We ran r2SCAN+rVV10 on Cu2ZnSnTe2Se2 in P1 and found that its D_calc is 5.93 g cm⁻³, its energy relative to competing phases is 33 meV per atom and its E_coh is 3.32 eV atom⁻¹. We ran r²SCAN on CaAu2Si (201) in Pnma and found that its surface energy γ is 0.76 J/m^2. When Pd13Sn9 in P3121 is calculated with r²SCAN, the net magnetization is 0.00 μB/atom. When TiTcGa (105) in I4mm is calculated with r²SCAN (remark: may be polar), the surface energy γ is 2.28 J/m^2. When a hydrogen interstitial defect in Sc4Ni2In5 in P2/m is calculated with r²SCAN, the Eb of one added H atom is 0.63 eV, the relaxation volume Ω_rel of an interstitial hydrogen atom is 2.8 Å^3 and the change in total magnetization of the cell upon insertion of one H atom is 0.00 μ_B. We ran r²SCAN on Y2W3Ge4 in Pnma and found that its elongation of the Wulff polyhedron is 1.08, its degree of flatness of the equilibrium particle shape is 1.01, its surface area fraction of the dominant form on the equilibrium crystal shape is 24 %, its area-averaged γ of the equilibrium crystal shape (ECS) is 1.48 J/m^2, its formation energy at a particle size of 5 nm is -0.164 eV atom⁻¹ and its equilibrium morphology sphericity is 0.94. We ran r²SCAN on BaMgO2 in P3121 and found that its optical dielectric constant calculated with r2SCAN is 3.40. When In4Se3S2 in C2/m is calculated with r2SCANh, the net magnetization is 0.00 μB/atom. When Ti5C4N in R-3m is calculated with r²SCAN, the D_calc is 5.00 g cm⁻³, the energy relative to competing phases is 8 meV per atom, the E_coh is 7.06 eV atom⁻¹ and the D(EF) is 0.20 per eV per atom. When a neutral O vacancy in Li4Cu3Mn3Sn2O16 in Cm (O-rich) is calculated with r²SCAN, the defect formation enthalpy ΔHf is 1.63 eV. We ran HSE on La3YO6 in Ia-3 and found that its formation energy is -3.56 eV atom⁻¹. When rhombohedral BiFeO3 is calculated with r²SCAN, the formation energy is -1.48 eV atom⁻¹.